First-principles data

H in an interstitial position in orthorhombic arsenic(V) oxide was studied in the study of a defect in DD-RSH-CAM (with r2SCAN+rVV10's lattice and size correction), where its interstitial H donor level below the CBM (DD-RSH-CAM) equals 0.66 eV, its DD-RSH-CAM acceptor transition level of the defect relative to the valence band maximum equals 5.52 eV, its min(E_T − E_V, E_C − E_T) for the deepest defect level in DD-RSH-CAM equals 0.66 eV and its H⁺ interstitial formation energy for E_F at the top of the valence band (DD-RSH-CAM, chemical potential set by H2 gas) equals -3.81 eV.